| crystal | space group | case | method | result |
|---|---|---|---|---|
| Mn2AlO6 | - | (10-10) film, about 8 Å thick (on the ordered crystal's own axes) | PBEsol+DMFT | largest lasting moment of a d shell in the paramagnet 2.809 μB; largest instantaneous moment of a d shell 3.045 μB |
| SnGe3 | Pmm2, #25 | (110) surface plane, 10.6-Å-thick slab passivated with hydrogen | r2SCAN+D3(BJ)-ATM | ionization potential 4.6 eV |